Simulation summary

formula; space group; case; functional; remark; ¹⁰¹Ru quadrupole coupling constant C_Q [MHz]
monoclinic zirconium dioxide; P2₁/c; Ru at the Zr position (RuZr), charge -3, spin 1/2, about C1 symmetry, nucleus: Ru with 4 O at 1.98 to 2.13 Å and 2 Zr at 2.68 to 2.79 Å, part of the defect and with the most spin; DD-PBE0 on HSE06 geometries; "not checked against measurements; this charge is never the stable one"; 124